Simulation summary

According to HSE06 on r²SCAN geometries, an In atom (neighbours O at 2.04, 2.09, 2.09 and 2.60 Å; nearest metal Ga at 3.20 Å; 1.72 Å from the defect) at an O vacancy (charge +1; the missing O was bonded to 2 In and 1 Ga; nearest metals In at 1.7 Å, Ga at 1.9 Å, In at 2.3 Å, Ga at 3.7 Å and Ga at 3.7 Å) in amorphous InGaZnO4 (remark: not checked against measurements; a learned potential made the glass; this method's Ga and In couplings were 30 to 70% too small in two measured radicals; the isotropic part lacks core polarization; this form is never the stable one in HSE06) has a Fermi contact term for ¹¹⁵In of 1104 MHz, a principal value of A(¹¹⁵In) with the smallest magnitude of 1034 MHz, an intermediate-magnitude principal value of the ¹¹⁵In hyperfine tensor of 1039 MHz and a largest-magnitude eigenvalue of the In-115 hyperfine matrix of 1240 MHz.
According to r²SCAN, an In atom (neighbours O at 2.02, 2.03, 2.04 and 2.06 Å; nearest metal Ga at 3.42 Å; 2.32 Å from the defect) at an O vacancy (charge +1; the missing O was bonded to 2 In and 1 Ga; nearest metals Ga at 2.0 Å, In at 2.3 Å, In at 2.4 Å, Ga at 2.9 Å and In at 3.5 Å) in amorphous In-Ga-O with In:Ga = 3:1 (remark: not checked against measurements; a learned potential made the glass; it may ionize in a larger cell; this method's Ga and In couplings were 30 to 70% too small in two measured radicals; the isotropic part lacks core polarization; this form is never the stable one in HSE06) has a Fermi contact term for ¹¹⁵In of 198 MHz, a principal value of A(¹¹⁵In) with the smallest magnitude of 191 MHz, an intermediate-magnitude principal value of the ¹¹⁵In hyperfine tensor of 191 MHz and a largest-magnitude eigenvalue of the In-115 hyperfine matrix of 210 MHz.
At the LAK on r²SCAN geometries level, an In atom (neighbours O at 2.11, 2.18, 2.23, 2.23, 2.27 and 2.27 Å; nearest metal In at 3.15 Å; 4.1 Å from the defect) at an O vacancy (charge +1; the missing O was bonded to 2 In, 1 Ga and 1 Zn; nearest metals Ga at 1.8 Å, In at 2.3 Å, In at 2.4 Å, Zn at 2.5 Å and Ga at 3.2 Å) in amorphous In-Ga-Zn oxide (In:Ga:Zn = 2:1:3) (remark: not checked against measurements; a learned potential made the glass; it may ionize in a larger cell; the isotropic part lacks core polarization; this form is never the stable one in HSE06) shows a Fermi contact term for ¹¹⁵In of 137 MHz, a principal value of A(¹¹⁵In) with the smallest magnitude of 136 MHz, an intermediate-magnitude principal value of the ¹¹⁵In hyperfine tensor of 137 MHz and a largest-magnitude eigenvalue of the In-115 hyperfine matrix of 139 MHz.
According to HSE06 on r²SCAN geometries, an In atom (neighbours O at 2.09, 2.12, 2.16, 2.18, 2.19 and 2.21 Å; nearest metal Ga at 2.92 Å; 3.28 Å from the defect) at interstitial H (charge 0; as H on metal; nearest metals Zn at 1.8 Å, Ga at 2.2 Å, In at 3.2 Å, In at 3.3 Å and Ga at 3.3 Å) in amorphous oxide with a metal composition of In:Ga:Zn = 1:2:1 (remark: a learned potential made the glass; the structure isn't a minimum in HSE06; this method's Ga and In couplings were 30 to 70% too small in two measured radicals; the isotropic part lacks core polarization; this form is never the stable one in HSE06) has a Fermi contact term for ¹¹⁵In of -29.8 MHz, a principal value of A(¹¹⁵In) with the smallest magnitude of -28.8 MHz, an intermediate-magnitude principal value of the ¹¹⁵In hyperfine tensor of -29.8 MHz and a largest-magnitude eigenvalue of the In-115 hyperfine matrix of -30.8 MHz.
At the HSE06 on r²SCAN geometries level, an In atom (neighbours O at 2.15, 2.17, 2.17, 2.19, 2.20 and 2.26 Å; nearest metal Ga at 3.02 Å; 5.28 Å from the defect) at an O vacancy (charge +1; the missing O was bonded to 3 In; nearest metals In at 1.7 Å, In at 2.1 Å, In at 2.7 Å, In at 3.0 Å and In at 3.5 Å) in amorphous oxide with a metal composition of In:Ga:Zn = 10:1:1 (remark: not checked against measurements; a learned potential made the glass; the structure isn't a minimum in HSE06; this method's Ga and In couplings were 30 to 70% too small in two measured radicals; the isotropic part lacks core polarization; this form is never the stable one in HSE06) shows a Fermi contact term for ¹¹⁵In of 31.6 MHz, a principal value of A(¹¹⁵In) with the smallest magnitude of 29.1 MHz, an intermediate-magnitude principal value of the ¹¹⁵In hyperfine tensor of 29.4 MHz and a largest-magnitude eigenvalue of the In-115 hyperfine matrix of 36.2 MHz.
At the HSE06 on r²SCAN geometries level, an In atom (neighbours O at 2.05, 2.08, 2.08, 2.25 and 2.41 Å; nearest metal Zn at 2.85 Å; 5.02 Å from the defect) at an O vacancy holding one H (charge 0; as H on metal; the missing O was bonded to 2 In, 1 Ga and 1 Zn; nearest metals Zn at 1.9 Å, Ga at 2.0 Å, In at 2.1 Å, In at 2.2 Å and Ga at 3.7 Å) in amorphous oxide with a metal composition of In:Ga:Zn = 3:1:2 (remark: not checked against measurements; a learned potential made the glass; it may ionize in a larger cell; this method's Ga and In couplings were 30 to 70% too small in two measured radicals; the isotropic part lacks core polarization; this form is never the stable one in HSE06) shows a Fermi contact term for ¹¹⁵In of 94.0 MHz, a principal value of A(¹¹⁵In) with the smallest magnitude of 93.0 MHz, an intermediate-magnitude principal value of the ¹¹⁵In hyperfine tensor of 93.0 MHz and a largest-magnitude eigenvalue of the In-115 hyperfine matrix of 95.0 MHz.
At the LAK on r²SCAN geometries level, an In atom (neighbours O at 2.10, 2.11, 2.12, 2.14 and 2.36 Å; nearest metal Ga at 3.22 Å; 4.22 Å from the defect) at an O vacancy holding one H (charge 0; as H on metal; the missing O was bonded to 1 In, 1 Ga and 2 Zn; nearest metals In at 2.0 Å, In at 2.0 Å, Zn at 2.1 Å, Ga at 2.6 Å and Zn at 3.3 Å) in amorphous In-Ga-Zn oxide (In:Ga:Zn = 1:1:2) (remark: not checked against measurements; a learned potential made the glass; it may ionize in a larger cell; the isotropic part lacks core polarization; this form is never the stable one in HSE06) shows a Fermi contact term for ¹¹⁵In of 141 MHz, a principal value of A(¹¹⁵In) with the smallest magnitude of 139 MHz, an intermediate-magnitude principal value of the ¹¹⁵In hyperfine tensor of 139 MHz and a largest-magnitude eigenvalue of the In-115 hyperfine matrix of 145 MHz.
According to r²SCAN, the metal with the most spin at an O vacancy (charge +1) in amorphous In-Zn oxide (In:Zn = 2:1) (remark: not checked against measurements; a learned potential made the glass; this method's Ga and In couplings were 30 to 70% too small in two measured radicals; the isotropic part lacks core polarization; such forms are almost never the stable ones; most sites may ionize in a larger cell; some sites aren't minima in HSE06) has an isotropic ¹¹⁵In hyperfine coupling (mean over 11 sites where that is In) of 3344 MHz, an A_iso(¹¹⁵In) (min. of 11 sites where that metal is In) of 1983 MHz, a ¹¹⁵In isotropic hyperfine constant A_iso (highest of the 11 sites at which that atom is In) of 4116 MHz, a scatter (1σ) of the isotropic ¹¹⁵In hyperfine coupling (over 11 sites where that is In) of 794 MHz, an isotropic ¹¹⁵In hyperfine coupling (mean over the 4 sites where it's bonded to 3 O) of 3825 MHz and an isotropic ¹¹⁵In hyperfine coupling (mean over the 7 sites where it's bonded to 4 O) of 3070 MHz.
At the r²SCAN level, an In atom (neighbours O at 2.09, 2.09, 2.10, 2.14 and 2.34 Å; nearest metal Zn at 2.90 Å; 2.5 Å from the defect) at an O vacancy (charge +1; the missing O was bonded to 2 In and 2 Zn; nearest metals In at 2.0 Å, Zn at 2.0 Å, In at 2.5 Å, Zn at 2.7 Å and Zn at 3.1 Å) in amorphous In-Ga-Zn oxide (In:Ga:Zn = 5:1:6) (remark: not checked against measurements; a learned potential made the glass; it may ionize in a larger cell; this method's Ga and In couplings were 30 to 70% too small in two measured radicals; the isotropic part lacks core polarization; this form is never the stable one in HSE06) shows a Fermi contact term for ¹¹⁵In of 457 MHz, a principal value of A(¹¹⁵In) with the smallest magnitude of 444 MHz, an intermediate-magnitude principal value of the ¹¹⁵In hyperfine tensor of 446 MHz and a largest-magnitude eigenvalue of the In-115 hyperfine matrix of 481 MHz.
According to HSE06 on r²SCAN geometries, an In atom (neighbours O at 2.08, 2.09, 2.15 and 2.32 Å; nearest metal Zn at 3.01 Å; 2.03 Å from the defect) with the most spin in its sphere at an O vacancy (charge +1; the missing O was bonded to 4 In; nearest metals In at 2.0 Å, In at 2.4 Å, In at 2.6 Å, In at 2.6 Å and Zn at 3.3 Å) in amorphous oxide with a metal composition of In:Ga:Zn = 5:1:3 (remark: not checked against measurements; a learned potential made the glass; it may ionize in a larger cell; this method's Ga and In couplings were 30 to 70% too small in two measured radicals; the isotropic part lacks core polarization) has a Fermi contact term for ¹¹⁵In of 3918 MHz, a principal value of A(¹¹⁵In) with the smallest magnitude of 3838 MHz, an intermediate-magnitude principal value of the ¹¹⁵In hyperfine tensor of 3838 MHz and a largest-magnitude eigenvalue of the In-115 hyperfine matrix of 4079 MHz.
At the HSE06 on r²SCAN geometries level, an In atom (neighbours O at 2.06, 2.10, 2.12, 2.27 and 2.42 Å; nearest metal In at 3.24 Å; 2.0 Å from the defect) at an O vacancy (charge +1; the missing O was bonded to 3 In; nearest metals In at 1.9 Å, In at 2.0 Å, In at 2.1 Å, In at 3.5 Å and In at 3.8 Å) in amorphous In-Zn-O with In:Zn = 5:1 (remark: not checked against measurements; a learned potential made the glass; it may ionize in a larger cell; this method's Ga and In couplings were 30 to 70% too small in two measured radicals; the isotropic part lacks core polarization; this form is never the stable one in HSE06) shows a Fermi contact term for ¹¹⁵In of 1024 MHz, a principal value of A(¹¹⁵In) with the smallest magnitude of 989 MHz, an intermediate-magnitude principal value of the ¹¹⁵In hyperfine tensor of 993 MHz and a largest-magnitude eigenvalue of the In-115 hyperfine matrix of 1089 MHz.
According to r²SCAN, an In atom (neighbours O at 2.05, 2.13, 2.17, 2.26 and 2.29 Å; nearest metal Zn at 3.09 Å; 4.66 Å from the defect) at an O vacancy (charge +1; the missing O was bonded to 3 In and 1 Ga; nearest metals In at 1.9 Å, In at 2.3 Å, In at 2.5 Å, Ga at 2.8 Å and In at 3.8 Å) in amorphous oxide with a metal composition of In:Ga:Zn = 3:2:1 (remark: not checked against measurements; a learned potential made the glass; it may ionize in a larger cell; this method's Ga and In couplings were 30 to 70% too small in two measured radicals; the isotropic part lacks core polarization; this form is never the stable one in HSE06) has a Fermi contact term for ¹¹⁵In of 279 MHz, a principal value of A(¹¹⁵In) with the smallest magnitude of 275 MHz, an intermediate-magnitude principal value of the ¹¹⁵In hyperfine tensor of 275 MHz and a largest-magnitude eigenvalue of the In-115 hyperfine matrix of 285 MHz.
According to LAK on r²SCAN geometries, an In atom (neighbours O at 2.08, 2.09, 2.17, 2.23 and 2.28 Å; nearest metal Zn at 3.08 Å; 2.8 Å from the defect) at interstitial H (charge 0; as H on metal; nearest metals Zn at 1.7 Å, Zn at 1.8 Å, In at 2.8 Å, Zn at 2.9 Å and Zn at 3.3 Å) in amorphous In-Zn-O with In:Zn = 1:2 (remark: a learned potential made the glass; the structure isn't a minimum in HSE06; the isotropic part lacks core polarization; this form is never the stable one in HSE06) has a Fermi contact term for ¹¹⁵In of -47.3 MHz, a principal value of A(¹¹⁵In) with the smallest magnitude of -46.6 MHz, an intermediate-magnitude principal value of the ¹¹⁵In hyperfine tensor of -46.8 MHz and a largest-magnitude eigenvalue of the In-115 hyperfine matrix of -48.6 MHz.
At the HSE06 on r²SCAN geometries level, an In atom (neighbours O at 2.09, 2.09, 2.14, 2.25 and 2.41 Å; nearest metal Ga at 3.13 Å; 4.89 Å from the defect) at an O vacancy (charge +1; the missing O was bonded to 3 Ga; nearest metals Ga at 1.8 Å, Ga at 2.0 Å, Ga at 2.2 Å, Zn at 2.9 Å and Ga at 2.9 Å) in amorphous In-Ga-Zn oxide (In:Ga:Zn = 1:4:1) (remark: not checked against measurements; a learned potential made the glass; it may ionize in a larger cell; this method's Ga and In couplings were 30 to 70% too small in two measured radicals; the isotropic part lacks core polarization; this form is never the stable one in HSE06) shows a Fermi contact term for ¹¹⁵In of 77.0 MHz, a principal value of A(¹¹⁵In) with the smallest magnitude of 76.0 MHz, an intermediate-magnitude principal value of the ¹¹⁵In hyperfine tensor of 76.0 MHz and a largest-magnitude eigenvalue of the In-115 hyperfine matrix of 78.0 MHz.
According to HSE06 on r²SCAN geometries, an In atom (neighbours O at 2.04, 2.17, 2.25 and 2.40 Å; nearest metal Zn at 3.09 Å; 1.6 Å from the defect) with the most spin in its sphere at an O vacancy (charge +1; the missing O was bonded to 2 In and 1 Ga; nearest metals In at 1.6 Å, In at 2.3 Å, Ga at 2.8 Å, Zn at 3.3 Å and Ga at 3.4 Å) in amorphous In-Ga-Zn oxide (In:Ga:Zn = 1:3:2) (remark: not checked against measurements; a learned potential made the glass; this method's Ga and In couplings were 30 to 70% too small in two measured radicals; the isotropic part lacks core polarization; this form is never the stable one in HSE06) has a Fermi contact term for ¹¹⁵In of 4535 MHz, a principal value of A(¹¹⁵In) with the smallest magnitude of 4436 MHz, an intermediate-magnitude principal value of the ¹¹⁵In hyperfine tensor of 4439 MHz and a largest-magnitude eigenvalue of the In-115 hyperfine matrix of 4730 MHz.
According to LAK on r²SCAN geometries, an In atom (neighbours O at 2.04, 2.07, 2.08 and 2.10 Å; nearest metal Zn at 3.10 Å; 2.45 Å from the defect) at an O vacancy (charge +1; the missing O was bonded to 2 In and 2 Zn; nearest metals Zn at 1.8 Å, Zn at 2.3 Å, In at 2.4 Å, In at 2.6 Å and Zn at 2.8 Å) in amorphous In-Zn-O with In:Zn = 1:3 (remark: not checked against measurements; a learned potential made the glass; it may ionize in a larger cell; the isotropic part lacks core polarization; this form is never the stable one in HSE06) has a Fermi contact term for ¹¹⁵In of 114 MHz, a principal value of A(¹¹⁵In) with the smallest magnitude of 110 MHz, an intermediate-magnitude principal value of the ¹¹⁵In hyperfine tensor of 111 MHz and a largest-magnitude eigenvalue of the In-115 hyperfine matrix of 122 MHz.
At the r²SCAN level, an In atom (neighbours O at 2.14, 2.17, 2.19, 2.21, 2.22 and 2.35 Å; nearest metal Zn at 2.91 Å; 4.28 Å from the defect) at interstitial H (charge 0; as H on metal; nearest metals Zn at 1.7 Å, In at 2.1 Å, In at 2.4 Å, In at 3.0 Å and In at 3.3 Å) in amorphous In-Zn-O with In:Zn = 1:1 (remark: a learned potential made the glass; the structure isn't a minimum in HSE06; this method's Ga and In couplings were 30 to 70% too small in two measured radicals; the isotropic part lacks core polarization; this form is never the stable one in HSE06) shows a Fermi contact term for ¹¹⁵In of -45.3 MHz, a principal value of A(¹¹⁵In) with the smallest magnitude of -41.8 MHz, an intermediate-magnitude principal value of the ¹¹⁵In hyperfine tensor of -47.0 MHz and a largest-magnitude eigenvalue of the In-115 hyperfine matrix of -47.1 MHz.
At the LAK on r²SCAN geometries level, an In atom (neighbours O at 2.10, 2.11, 2.28 and 2.29 Å; nearest metal Ga at 3.21 Å; 2.12 Å from the defect) with the most spin in its sphere at an O vacancy (charge +1; the missing O was bonded to 4 In; nearest metals In at 2.1 Å, In at 2.2 Å, In at 2.6 Å, In at 2.6 Å and In at 3.7 Å) in amorphous oxide with a metal composition of In:Ga:Zn = 3:1:1 (remark: not checked against measurements; a learned potential made the glass; it may ionize in a larger cell; the isotropic part lacks core polarization; this form is never the stable one in HSE06) shows a Fermi contact term for ¹¹⁵In of 2297 MHz, a principal value of A(¹¹⁵In) with the smallest magnitude of 2239 MHz, an intermediate-magnitude principal value of the ¹¹⁵In hyperfine tensor of 2245 MHz and a largest-magnitude eigenvalue of the In-115 hyperfine matrix of 2407 MHz.
According to HSE06 on r²SCAN geometries, an In atom (neighbours O at 2.06, 2.08, 2.09, 2.12 and 2.17 Å; nearest metal Ga at 3.13 Å; 4.52 Å from the defect) at an O vacancy (charge +1; the missing O was bonded to 3 Ga; nearest metals Ga at 1.7 Å, Ga at 2.7 Å, Ga at 2.7 Å, Ga at 3.2 Å and Ga at 3.3 Å) in amorphous In-Ga-O with In:Ga = 1:5 (remark: not checked against measurements; a learned potential made the glass; this method's Ga and In couplings were 30 to 70% too small in two measured radicals; the isotropic part lacks core polarization; this form is never the stable one in HSE06) has a Fermi contact term for ¹¹⁵In of 215 MHz, a principal value of A(¹¹⁵In) with the smallest magnitude of 210 MHz, an intermediate-magnitude principal value of the ¹¹⁵In hyperfine tensor of 210 MHz and a largest-magnitude eigenvalue of the In-115 hyperfine matrix of 226 MHz.
At the r²SCAN level, an In atom (neighbours O at 2.05, 2.12, 2.12, 2.15, 2.19 and 2.61 Å; nearest metal Zn at 3.12 Å; 4.78 Å from the defect) at an O vacancy (charge +1; the missing O was bonded to 2 In and 1 Zn; nearest metals In at 2.0 Å, Zn at 2.1 Å, In at 2.2 Å, Ga at 3.5 Å and In at 3.5 Å) in amorphous oxide with a metal composition of In:Ga:Zn = 4:2:3 (remark: not checked against measurements; a learned potential made the glass; it may ionize in a larger cell; this method's Ga and In couplings were 30 to 70% too small in two measured radicals; the isotropic part lacks core polarization; this form is never the stable one in HSE06) shows a Fermi contact term for ¹¹⁵In of 86.7 MHz, a principal value of A(¹¹⁵In) with the smallest magnitude of 85.2 MHz, an intermediate-magnitude principal value of the ¹¹⁵In hyperfine tensor of 85.4 MHz and a largest-magnitude eigenvalue of the In-115 hyperfine matrix of 89.4 MHz.
According to r²SCAN, an In atom (neighbours O at 2.08, 2.08, 2.21 and 2.37 Å; nearest metal In at 3.06 Å; 2.01 Å from the defect) with the most spin in its sphere at an O vacancy (charge +1; the missing O was bonded to 4 In; nearest metals In at 2.0 Å, In at 2.3 Å, In at 2.4 Å, In at 2.8 Å and In at 4.0 Å) in amorphous In2O3 (a-In2O3) (remark: not checked against measurements; a learned potential made the glass; it may ionize in a larger cell; this method's Ga and In couplings were 30 to 70% too small in two measured radicals; the isotropic part lacks core polarization; this form is never the stable one in HSE06) has a Fermi contact term for ¹¹⁵In of 3306 MHz, a principal value of A(¹¹⁵In) with the smallest magnitude of 3237 MHz, an intermediate-magnitude principal value of the ¹¹⁵In hyperfine tensor of 3242 MHz and a largest-magnitude eigenvalue of the In-115 hyperfine matrix of 3439 MHz.
At the HSE06 on r²SCAN geometries level, an In atom (neighbours O at 2.09, 2.15, 2.18 and 2.20 Å; nearest metal Ga at 3.23 Å; 1.9 Å from the defect) with the most spin in its sphere at an O vacancy (charge +1; the missing O was bonded to 1 In and 2 Ga; nearest metals In at 1.9 Å, Ga at 1.9 Å, Ga at 2.3 Å, Ga at 3.1 Å and Ga at 3.7 Å) in amorphous In-Ga-O with In:Ga = 1:2 (remark: not checked against measurements; a learned potential made the glass; this method's Ga and In couplings were 30 to 70% too small in two measured radicals; the isotropic part lacks core polarization; this form is never the stable one in HSE06) shows a Fermi contact term for ¹¹⁵In of 2368 MHz, a principal value of A(¹¹⁵In) with the smallest magnitude of 2300 MHz, an intermediate-magnitude principal value of the ¹¹⁵In hyperfine tensor of 2304 MHz and a largest-magnitude eigenvalue of the In-115 hyperfine matrix of 2500 MHz.
According to r²SCAN, an In atom (neighbours O at 2.11, 2.17, 2.19, 2.19, 2.22 and 2.23 Å; nearest metal Ga at 3.02 Å; 3.42 Å from the defect) at interstitial H (charge 0; as H on metal; nearest metals Ga at 1.9 Å, Zn at 2.6 Å, Ga at 2.7 Å, Ga at 2.8 Å and In at 2.9 Å) in amorphous oxide with a metal composition of In:Ga:Zn = 2:1:1 (remark: a learned potential made the glass; this method's Ga and In couplings were 30 to 70% too small in two measured radicals; the isotropic part lacks core polarization; this form is never the stable one in HSE06) has a Fermi contact term for ¹¹⁵In of -39.5 MHz, a principal value of A(¹¹⁵In) with the smallest magnitude of -38.5 MHz, an intermediate-magnitude principal value of the ¹¹⁵In hyperfine tensor of -39.4 MHz and a largest-magnitude eigenvalue of the In-115 hyperfine matrix of -40.8 MHz.
At the LAK on r²SCAN geometries level, an In atom (neighbours O at 2.06, 2.12, 2.16, 2.19 and 2.20 Å; nearest metal Ga at 2.90 Å; 4.35 Å from the defect) at an O vacancy (charge +1; the missing O was bonded to 2 In and 1 Ga; nearest metals Ga at 1.8 Å, In at 2.2 Å, In at 2.6 Å, In at 3.2 Å and In at 3.4 Å) in amorphous In-Ga-O with In:Ga = 2:1 (remark: not checked against measurements; a learned potential made the glass; it may ionize in a larger cell; the isotropic part lacks core polarization; this form is never the stable one in HSE06) shows a Fermi contact term for ¹¹⁵In of 119 MHz, a principal value of A(¹¹⁵In) with the smallest magnitude of 116 MHz, an intermediate-magnitude principal value of the ¹¹⁵In hyperfine tensor of 116 MHz and a largest-magnitude eigenvalue of the In-115 hyperfine matrix of 124 MHz.